{"formula": "ScGa₂", "sg": "P6/mmm, No. 191", "xc": "TM", "density of states within about 0.2 eV of the Fermi level [states/eV per atom]": 0.367, "mean Fermi velocity [10⁵ m/s]": 5.884}